When BaSrHfSnO6 (Pmmm) (+1.6% uniaxial strain along [010], other dimensions held) is calculated with r2SCAN meta-GGA (remark: doubtful), the directional harmonic mean hole mass ⟨1/m$_h$*⟩⁻¹ is 1.213 m_0.

We ran GGA-PBE on ferroelectric orthorhombic HfO$_2$ and found that its directional harmonic mean hole mass ⟨1/m$_h$*⟩⁻¹ is 1.880 m_0.

When C (Fd$\bar{3}$m) is calculated with PBEsol+D3, the directional harmonic mean hole mass ⟨1/m$_h$*⟩⁻¹ is 0.346 m_0. Experimentally, C (Fd-3m) has a hole mass of 0.75 m_e (diamond, 298 K).

We ran GFN1-xTB (tight binding) on W2Mo2S7Se (Pm) (-1% biaxial strain in the (001) plane) (remark: doubtful: it relaxed to a cell whose proportions differ from the given one's by over 8%) and found that its directional harmonic mean hole mass ⟨1/m$_h$*⟩⁻¹ is 0.842 m_0, its strain-induced change in total energy is 2.295 meV/atom and its half-trace of the in-plane stress tensor (compression negative) is -2.151 GPa.

We ran GGA-PBEsol on Pb$_4$Al$_2$TaNbO$_{12}$ (I4/mmm) and found that its directional harmonic mean hole mass ⟨1/m$_h$*⟩⁻¹ is 0.465 m_0.

When KNa$_7$B$_4$O$_{10}$ (P1) is calculated with PBE+D3 (remark: doubtful), the directional harmonic mean hole mass ⟨1/m$_h$*⟩⁻¹ is 5.628 m_0.

When In$_2$GaP$_3$ (Imm2) is calculated with PBEsol+D3, the directional harmonic mean hole mass ⟨1/m$_h$*⟩⁻¹ is 0.156 m_0.

When Bi$_2$FeAlO$_6$ (Pmm2) (ε$_{biax}$ = +1% in the (001) plane) is calculated with r2SCAN+rVV10 (remark: not the ground state; doubtful), the directional harmonic mean hole mass ⟨1/m$_h$*⟩⁻¹ is 2.834 m_0.